Zr2Ti3Os (space group R-3m)
functional: r2SCAN
shear modulus G: 52 GPa
Young's modulus: 140 GPa